Computed values

Crystal & Case & Functional & Remark & net magnetic moment of the defect with charge +1 [Bohr magnetons] \\
\hline
monoclinic HfO$_{2}$ & V$_{Hf}$-F$_{O}$ complex & HSE06 & the host may rearrange around F_O–v_Hf(+1) & 2 \\